{"compound": "cubic diamond (carbon)", "system": "substitutional Ga atom, charge +1, spin 1, about C3v symmetry, nucleus: C with 4 C at 1.49 to 1.56 Å, 1.49 Å from the atom with the most spin, mean of 3 alike", "method": "hybrid DFT (HSE06)", "remark": "probably depends on the cell's size", "smallest-magnitude principal value of the ¹³C hyperfine tensor [MHz]": -2.81, "A(¹³C) principal value (second largest in magnitude) [MHz]": -6.34, "A(¹³C) principal value (largest in magnitude) [MHz]": -6.40, "core polarisation term of the ¹³C isotropic HFCC [MHz]": -0.67}
{"compound": "4H-silicon carbide", "system": "defect pair of a substitutional Ti impurity at the Si site and antisite C on the Si sublattice, 4H polytype, charge -1, spin 1/2, on the quasi-cubic site of Si and the quasi-cubic site of Si, about C1 symmetry, nucleus: C with 3 Si at 1.84 to 1.85 Å and 1 Ti at 2.10 Å, 2.1 Å from the atom with the most spin", "method": "hybrid DFT (HSE06)", "smallest-magnitude principal value of the ¹³C hyperfine tensor [MHz]": -9.58, "A(¹³C) principal value (second largest in magnitude) [MHz]": -11.4, "A(¹³C) principal value (largest in magnitude) [MHz]": -12.4, "core polarisation term of the ¹³C isotropic HFCC [MHz]": 1.42}